Calculated properties

W₄Mo₃ (I4/mmm, #139), +1% axial strain in the [110] direction by PET-MAD-S 1.6 (machine-learned potential) → strain-induced change in total energy 1.295 meV/atom, uniaxial stress (+ tensile, − compressive) 2.672 GPa
hafnon (HfSiO₄), +1% (001) biaxial strain by DFT (PBEsol) → strain-induced change in total energy 2.482 meV/atom, mean in-plane stress σ_∥ (positive = tensile) 3.889 GPa
MgZn2O3 (P3m1), +2.4% uniaxial strain along [11-20] by r2SCAN+D3(BJ) → strain-induced change in total energy 2.493 meV/atom, uniaxial stress (+ tensile, − compressive) 2.823 GPa
MgV₅O₁₂ (C2, #5), +1% axial strain in the [100] direction by MACE-MPA-0 (machine-learned potential) → strain-induced change in total energy 0.215 meV/atom, uniaxial stress (+ tensile, − compressive) 0.493 GPa